formula & symmetry & case & functional & density of states within about 0.4 eV of the Fermi level [states/eV per atom] & energy relative to the unstrained cell [meV/atom] & uniaxial stress, positive in tension [GPa] \\
\hline
Zn₄Sc₃Si₄ & Immm & -3.6% uniaxial strain parallel to [010] & GGA-PBEsol & 0.426 & 9.327 & -4.946 \\